At the r2SCAN with a full core hole level, the O atom (of those within 4 Å) whose 1s level changes most at an O vacancy (charge +2) in amorphous mixed oxide of indium, gallium and zinc in the atomic proportions 1:1:4 (remark: such values missed their lab check; a learned potential made the glass; some sites include a lasting rearrangement of the glass) shows a 5-site mean of the normalised first moment M<sub>1</sub>/M<sub>0</sub> of the O K-edge XAS for absorbers bonded to 1 In, 1 Ga and 1 Zn (528–548 eV integration window, 1 eV broadening, calibrated against the measured ZnO peak) of 538.47 eV, a centre of gravity of the oxygen K-edge absorption spectrum over 528–548 eV, with 1 eV broadening and calibration to the measured peak of ZnO, averaged across the 4 sites with 4 Zn as bonded neighbours of 538.54 eV, an O K-edge onset shift relative to the same atom without the defect, averaged over 24 sites of -0.12 eV, a lowest value over 24 sites of the oxygen K-edge X-ray absorption onset shift, referenced to the same atom without the defect of -0.99 eV, a shift of the O K-edge absorption threshold with respect to the same atom in the absence of the defect, maximum across 24 sites of 0.67 eV and a SD (1σ) of the shift in O K-edge XANES onset energy over 24 sites of 0.46 eV. According to LAK with a full core hole on r2SCAN geometries, the O atom (of those within 4 Å) whose 1s level changes most at an O vacancy (charge 0) in amorphous mixed oxide of indium, gallium and zinc in the atomic proportions 1:4:1 (remark: such values missed their lab check; a learned potential made the glass; some sites may ionize in a larger cell; some sites include a lasting rearrangement of the glass) has a centroid of the O K-edge X-ray absorption spectrum from 528 to 548 eV, broadened by 1 eV, aligned to the experimental peak of ZnO and averaged over the 8 O sites coordinated by 1 In and 2 Ga of 538.58 eV, a 3-site mean of the normalised first moment M<sub>1</sub>/M<sub>0</sub> of the O K-edge XAS for absorbers bonded to 1 In, 1 Ga and 1 Zn (528–548 eV integration window, 1 eV broadening, calibrated against the measured ZnO peak) of 538.69 eV, an O K-edge onset shift relative to the same atom without the defect, averaged over 32 sites of -0.28 eV, a lowest value over 32 sites of the oxygen K-edge X-ray absorption onset shift, referenced to the same atom without the defect of -1.14 eV, a shift of the O K-edge absorption threshold with respect to the same atom in the absence of the defect, maximum across 32 sites of 0.90 eV and a SD (1σ) of the shift in O K-edge XANES onset energy over 32 sites of 0.39 eV. According to r2SCAN with a full core hole, the O atom (of those within 4 Å) whose 1s level changes most at an O vacancy (charge +2) in amorphous Ga2O3 (remark: such values missed their lab check; a learned potential made the glass; some sites aren't minima in HSE06; some sites include a lasting rearrangement of the glass) has an O K-edge NEXAFS centroid position (528 to 548 eV, broadened by 1 eV, energy axis calibrated on the experimental ZnO peak, mean of 39 absorbing sites) of 538.75 eV, a lowest O K-edge XAS centroid among 39 sites (528–548 eV window, 1 eV broadening, aligned to the experimental peak of ZnO) of 538.31 eV, an O K-edge XANES centroid energy (max. of 39 sites, range 528–548 eV, broadening 1 eV, calibrated to the expt. ZnO peak) of 539.14 eV, a site-to-site variation (1σ) in the O K-edge XAS centroid energy across 39 sites of 0.22 eV, a centre of gravity of the oxygen K-edge absorption spectrum over 528–548 eV, with 1 eV broadening and calibration to the measured peak of ZnO, averaged across the 34 sites with 3 Ga as bonded neighbours of 538.78 eV and a centre of gravity of the oxygen K-edge absorption spectrum over 528–548 eV, with 1 eV broadening and calibration to the measured peak of ZnO, averaged across the 3 sites with 4 Ga as bonded neighbours of 538.57 eV. At the r2SCAN with half a core hole level, a random O atom in amorphous InGaZnO<sub>4</sub> with a low mass density of 5.53 g cm⁻³ (no defects introduced) (remark: such values missed their lab check; a learned potential made the glass) shows a centroid of the O K-edge X-ray absorption spectrum from 528 to 548 eV, broadened by 1 eV, aligned to the experimental peak of ZnO and averaged over the 5 O sites coordinated by 2 Ga and 1 Zn of 539.14 eV, a centroid of the O K-edge X-ray absorption spectrum from 528 to 548 eV, broadened by 1 eV, aligned to the experimental peak of ZnO and averaged over the 5 O sites coordinated by 1 Ga and 2 Zn of 539.05 eV, a centroid of the O K-edge X-ray absorption spectrum from 528 to 548 eV, broadened by 1 eV, aligned to the experimental peak of ZnO and averaged over the 4 O sites coordinated by 1 Ga and 3 Zn of 538.92 eV, a 5-site mean of the normalised first moment M<sub>1</sub>/M<sub>0</sub> of the O K-edge XAS for absorbers bonded to 2 In, 1 Ga and 1 Zn (528–548 eV integration window, 1 eV broadening, calibrated against the measured ZnO peak) of 538.71 eV and a centroid of the O K-edge X-ray absorption spectrum from 528 to 548 eV, broadened by 1 eV, aligned to the experimental peak of ZnO and averaged over the 5 O sites coordinated by 2 In and 2 Zn of 538.52 eV. At the r2SCAN with half a core hole level, a hydroxyl's O at interstitial H (charge +1) in amorphous mixed oxide of indium, gallium and zinc in the atomic proportions 2:2:1 (remark: such values missed their lab check; a learned potential made the glass; some sites include a lasting rearrangement of the glass) shows an O K-edge NEXAFS centroid position (528 to 548 eV, broadened by 1 eV, energy axis calibrated on the experimental ZnO peak, mean of 33 absorbing sites) of 540.13 eV, a lowest O K-edge XAS centroid among 33 sites (528–548 eV window, 1 eV broadening, aligned to the experimental peak of ZnO) of 539.63 eV, an O K-edge XANES centroid energy (max. of 33 sites, range 528–548 eV, broadening 1 eV, calibrated to the expt. ZnO peak) of 540.89 eV, a site-to-site variation (1σ) in the O K-edge XAS centroid energy across 33 sites of 0.31 eV and a centre of gravity of the oxygen K-edge absorption spectrum over 528–548 eV, with 1 eV broadening and calibration to the measured peak of ZnO, averaged across the 3 sites with 2 Ga as bonded neighbours of 540.55 eV.